Computed values

compound	symmetry	case	theory	VBM depth below vacuum [eV]
Y2ScN3	P-3m1	(11-20) surface, 8.4 Å film	HSE06	3.16